Simulation summary

Na$_{3}$Ti$_{14}$N$_{18}$ [P-31m, no. 162] was studied in r2SCAN, where its net spin moment equals 0.0 μB per atom.

AsS [Pbcn, no. 60] was studied in r2SCAN+rVV10, where its net spin moment equals 0.0 μB per atom.

Within r2SCAN+rVV10, Cs$_{2}$Sc$_{11}$In$_{6}$ [R-3m, no. 166] (remark: the magnetic order is undecided) is found to have a net spin moment of 0.2 μB per atom.

Ta$_{3}$SbSe$_{6}$ [P6$_{3}$22, no. 182] was studied in r2SCAN, where its net spin moment equals 0.0 μB per atom.

Within r2SCAN+rVV10, Ba$_{3}$Ge$_{2}$Bi$_{3}$(OH)$_{3}$ [C2/m, no. 12] is found to have a net spin moment of 0.0 μB per atom.

Within r2SCAN+rVV10, Ca$_{2}$CdSnTe$_{4}$ [P4/mmm, no. 123] is found to have a net spin moment of 0.0 μB per atom.

Within r2SCAN, Pt$_{7}$Ag$_{8}$Sn [R-3m, no. 166] is found to have a net spin moment of 0.0 μB per atom.

Within r2SCAN+rVV10, In$_{4}$PbBi$_{3}$ [I4/mcm, no. 140] is found to have a net spin moment of 0.0 μB per atom.

W$_{2}$MoN$_{3}$ [P4/mmm, no. 123] was studied in r2SCAN, where its net spin moment equals 0.0 μB per atom.

Within r2SCAN, Ca2Al2Ge2Te [P63/mmc] is found to have a net spin moment of 0.0 μB per atom.

Within r2SCAN, Hf$_{5}$Pb$_{2}$B$_{8}$ [C2/m, no. 12] is found to have a net spin moment of 0.0 μB per atom.

Within HSE06+D3, CuIn$_{2}$(AsF$_{6}$)F$_{8}$ [P-1, no. 2] is found to have a net spin moment of 0.0 μB per atom.

Within r2SCAN, Ag$_{7}$(SeO$_{4}$)$_{4}$ [C2, no. 5] is found to have a net spin moment of 0.0 μB per atom.

Within r2SCAN, calcite-type GaBO$_{3}$ is found to have a net spin moment of 0.0 μB per atom.

Within r2SCAN, Ca$_{3}$Pd$_{4}$Sn$_{13}$ [Pm-3n, no. 223] is found to have a net spin moment of 0.0 μB per atom.

Rb$_{3}$SrIO$_{6}$ [C2/m, no. 12] was studied in r2SCAN, where its net spin moment equals 0.0 μB per atom.

KNbO$_{2}$ [R3m, no. 160] was studied in r2SCAN, where its net spin moment equals 0.0 μB per atom.

Within r2SCANh, Sr$_{16}$Bi$_{8}$Sc$_{6}$InRhO$_{48}$ [P-1, no. 2] is found to have a net spin moment of 0.0 μB per atom.

Within PBEsol, Ho$_{5}$Pt$_{3}$ [P4/ncc, no. 130] (remark: 4f moments left out) is found to have a net spin moment of 0.0 μB per atom.

Ba$_{2}$Pd [P-3m1, no. 164] was studied in r2SCAN, where its net spin moment equals 0.0 μB per atom.

Sc3TiO6 [Ia-3] was studied in r2SCAN+U (remark: the magnetic order is undecided), where its net spin moment equals 0.1 μB per atom.

Within r2SCAN, Ir$_{8}$ZnAl$_{7}$ [Pm-3m, no. 221] is found to have a net spin moment of 0.0 μB per atom.

CaMo3S4 [P-1] was studied in r2SCAN, where its net spin moment equals 0.0 μB per atom.

Hg$_{2}$Zn [P6$_{3}$/mmc, no. 194] was studied in r2SCAN+rVV10, where its net spin moment equals 0.0 μB per atom.